DFT results

## SnSe2 (R-3m)
r2SCAN+rVV10 results
calculated smallest direct band-gap energy Eg,dir: 0.80 eV
calculated Eg (with SOC): 0.56 eV
experiment: SnSe2 (CdI2 type (C6), P-3m1): smallest direct gap = 1.62 eV (direct transition, optical absorption); SnSe2 (P-3m1): band gap = 1.02 eV

## Ta3Al2C (P4132), Ta 4f7/2 core level
HSE06 hybrid DFT results
Fermi-referenced EB: 22.51 eV

## AgCuIn2Se4 (I-4), at 300 K
r2SCAN+rVV10 results
lattice thermal conductivity κL: 1.7 W/m-K
isotopically pure lattice thermal conductivity: 1.7 W/m-K
κL at 100 nm grain size: 1.1 W/m-K
lattice thermal diffusivity: 1.1 mm²/s
isochoric volumetric heat capacity: 1.54 MJ/(m³ K)
mode-heat-capacity-weighted average anharmonic linewidth as a percentage of frequency: 4.4

## half-Heusler FeZrTe
r2SCAN meta-GGA results
remark: signs depend on the cell's orientation
r41 (electronic contribution): 0.53 pm/V